First-principles data

Sr2AgGa (010) (space group #38), t_film = 4.5 Å | BLYP (remark: doubtful) | density of states within about 0.2 eV of the Fermi level 0.690 states/eV per atom
Co2Cu5 (11-20) (space group #166), t_film = 5.0 Å | DFT-PBEsol | density of states within about 0.2 eV of the Fermi level 0.621 states/eV per atom | largest spin moment on one atom 1.853 μB
CoNiZnGe (110) (space group #216), t_film = 8.1 Å | DFT-r2SCAN | density of states within about 0.2 eV of the Fermi level 0.413 states/eV per atom | spin polarisation near the Fermi level 4.75 % | largest spin moment on one atom 1.536 μB
ScGeSe (100) (space group #129), t_film = 9.2 Å | DFT-HSE06 | density of states within about 0.2 eV of the Fermi level 0.310 states/eV per atom
NbPtCu (space group P-6m2), (11-20) surface, 6.5 Å film | DFT-PBEsol | density of states within about 0.2 eV of the Fermi level 0.859 states/eV per atom
AsTe2 (space group P-3m1), (0001) surface, 10.9 Å film | DFT-HSE06 | density of states within about 0.2 eV of the Fermi level 0.863 states/eV per atom
BaMgGaSn2 (100) (space group #119), t_film = 4.7 Å | DFT-PBEsol | density of states within about 0.2 eV of the Fermi level 0.901 states/eV per atom
Pd6Ag5Bi (010) (space group #65), t_film = 18.7 Å | DFT-HSE06 | density of states within about 0.2 eV of the Fermi level 0.242 states/eV per atom
LaIr2GeP (space group P4/nmm), (100) surface, 6.2 Å film | MS0 | density of states within about 0.2 eV of the Fermi level 0.612 states/eV per atom
AuNi3Sn3 (010) (space group #8), t_film = 6.0 Å | DFT-HSE06 | density of states within about 0.2 eV of the Fermi level 0.409 states/eV per atom
Ni5Zn2As (space group I4/mmm), (100) surface, 3.6 Å film | DFT-PBEsol | density of states within about 0.2 eV of the Fermi level 1.087 states/eV per atom
TaRh2Al (space group I4/mmm) | HSEsol | density of states within about 0.2 eV of the Fermi level 0.159 states/eV per atom | mean Fermi velocity 4.828 10⁵ m/s
Fe2Ir5Ni2, (001) slab, roughly 11 angstroms thick, using the ordered phase's crystallographic axes, outermost iron atoms replaced by ruthenium | vdW-DF-C09 | density of states within about 0.2 eV of the Fermi level 1.300 states/eV per atom | spin polarisation near the Fermi level 1.96 % | largest spin moment on one atom 2.305 μB
V8Ru (space group #139) | r²SCAN+SOC | density of states within about 0.2 eV of the Fermi level 1.201 states/eV per atom
TiRu3Al2, (010) slab, slab thickness ca. 13 Å, Miller indices {110} referred to the underlying cubic lattice | DFT-HSE06 | density of states within about 0.2 eV of the Fermi level 0.460 states/eV per atom
SrRhAs (001) (space group #198), t_film = 9.7 Å | DFT-PBEsol | density of states within about 0.2 eV of the Fermi level 0.520 states/eV per atom